First-principles data

- orthorhombic InCoSc [Cmcm]: DFT (r2SCAN) mean Bader effective charge QB of Sc 1.41 e, mean Bader effective charge QB of Co -0.80 e, mean Bader effective charge QB of In -0.61 e
- triclinic TiMn3La4O12 [P-1]: r²SCAN+U mean Bader effective charge QB of La 2.15 e, mean Bader effective charge QB of Mn 1.71 e, mean Bader effective charge QB of Ti 2.35 e, mean Bader effective charge QB of O -1.34 e